Calculated properties

1. ScPSe4 [C2/m], at 300 K: r²SCAN+rVV10 median group velocity v_g of the heat carriers in the most thermally resistive direction 1.1 km s⁻¹, median heat-carrier lifetime in the least thermally conductive direction 19 ps
2. K2Cu2ThS4 [C2/m], at 300 K: r2SCAN meta-GGA median group speed of heat-carrying modes in the direction of best heat conduction 1.7 km s⁻¹, median τ of heat-carrying phonons along the κ_max direction 6.2 ps
3. tetragonal LaAgOSe [P4/nmm], at 300 kelvin: r2SCAN meta-GGA median group velocity v_g of the heat carriers in the most thermally resistive direction 2.2 km s⁻¹, median heat-carrier lifetime in the least thermally conductive direction 8.7 ps
4. CrSnO4 [C2/m], at 600 K: r²SCAN+U median group speed of heat-carrying modes in the direction of best heat conduction 3.6 km s⁻¹, median τ of heat-carrying phonons along the κ_max direction 3.7 ps
5. triclinic Cu₅O₂(AsO₄)₂ [P1̄], at 300 kelvin: r2SCAN meta-GGA median group velocity v_g of the heat carriers in the most thermally resistive direction 1.5 km s⁻¹, median heat-carrier lifetime in the least thermally conductive direction 8.5 ps
6. α-NaAlO₂ [R3̄m], at 600 kelvin: r2SCAN meta-GGA median group velocity v_g of the heat carriers in the most thermally resistive direction 4.0 km s⁻¹, median heat-carrier lifetime in the least thermally conductive direction 2.8 ps
7. CaRu2O6 [P-31m], at 600 K: r2SCAN meta-GGA median group velocity v_g of the heat carriers in the most thermally resistive direction 1.6 km s⁻¹, median heat-carrier lifetime in the least thermally conductive direction 5.4 ps
8. trigonal ordered CrSe₁.₅S₀.₅ [P3m1], at 600 kelvin: r²SCAN+rVV10 median group velocity v_g of the heat carriers in the most thermally resistive direction 1.5 km s⁻¹, median heat-carrier lifetime in the least thermally conductive direction 37 ps
9. La3SbO4Cl4 [Pmm2], at 300 K: r2SCAN meta-GGA median group speed of heat-carrying modes in the direction of best heat conduction 2.0 km s⁻¹, median τ of heat-carrying phonons along the κ_max direction 3.4 ps
10. α-BeI2 [Ibam], at 300 K: r²SCAN+rVV10 median group speed of heat-carrying modes in the direction of best heat conduction 1.8 km s⁻¹, median τ of heat-carrying phonons along the κ_max direction 5.7 ps
11. monoclinic AuGeAs [C2], at 300 kelvin: r2SCAN meta-GGA median group speed of heat-carrying modes in the direction of best heat conduction 1.5 km s⁻¹, median τ of heat-carrying phonons along the κ_max direction 69 ps
12. monoclinic PtGeSeS₂ [C2/m], at 300 kelvin: r²SCAN+rVV10 median group velocity v_g of the heat carriers in the most thermally resistive direction 0.92 km s⁻¹, median heat-carrier lifetime in the least thermally conductive direction 54 ps
13. TlIn3S5 [C2/m], at 300 K: r2SCAN meta-GGA median group velocity v_g of the heat carriers in the most thermally resistive direction 0.91 km s⁻¹, median heat-carrier lifetime in the least thermally conductive direction 11 ps
14. BaFe2Se3 [Pmc21], at 300 K: r²SCAN+rVV10 median group velocity v_g of the heat carriers in the most thermally resistive direction 1.3 km s⁻¹, median heat-carrier lifetime in the least thermally conductive direction 9.4 ps
15. Ba2InBiO [P21/m], at 300 K: r²SCAN+rVV10 median group speed of heat-carrying modes in the direction of best heat conduction 1.3 km s⁻¹, median τ of heat-carrying phonons along the κ_max direction 14 ps
16. monoclinic Sn₂Se₃ [Cc], at 300 kelvin: r²SCAN+rVV10 median group speed of heat-carrying modes in the direction of best heat conduction 0.98 km s⁻¹, median τ of heat-carrying phonons along the κ_max direction 4.1 ps
17. P2S3 [Pmn21], at 600 K: r²SCAN+rVV10 median group velocity v_g of the heat carriers in the most thermally resistive direction 1.7 km s⁻¹, median heat-carrier lifetime in the least thermally conductive direction 4.8 ps
18. tetragonal Cs₂VF₄ [I4/mmm], at 300 kelvin: r²SCAN+U median group speed of heat-carrying modes in the direction of best heat conduction 1.7 km s⁻¹, median τ of heat-carrying phonons along the κ_max direction 10 ps
19. orthorhombic CsNdHgSe₃ [Cmcm], at 300 kelvin: r²SCAN+rVV10 median group velocity v_g of the heat carriers in the most thermally resistive direction 0.97 km s⁻¹, median heat-carrier lifetime in the least thermally conductive direction 17 ps
20. orthorhombic CuVO₄ [Imma], at 300 kelvin: r²SCAN+rVV10 median group velocity v_g of the heat carriers in the most thermally resistive direction 2.2 km s⁻¹, median heat-carrier lifetime in the least thermally conductive direction 5.3 ps
21. CaTe3O8 [C2/c], at 300 K: r2SCAN meta-GGA median group speed of heat-carrying modes in the direction of best heat conduction 2.3 km s⁻¹, median τ of heat-carrying phonons along the κ_max direction 11 ps
22. α-Gd₂S₃, at 300 kelvin: r2SCAN meta-GGA median group velocity v_g of the heat carriers in the most thermally resistive direction 1.8 km s⁻¹, median heat-carrier lifetime in the least thermally conductive direction 12 ps
23. Gd2OSe2 [Pnma], at 600 K: r2SCAN meta-GGA median group speed of heat-carrying modes in the direction of best heat conduction 1.6 km s⁻¹, median τ of heat-carrying phonons along the κ_max direction 3.9 ps
24. PrOI [P4/nmm], at 300 K: r²SCAN+rVV10 median group velocity v_g of the heat carriers in the most thermally resistive direction 0.70 km s⁻¹, median heat-carrier lifetime in the least thermally conductive direction 22 ps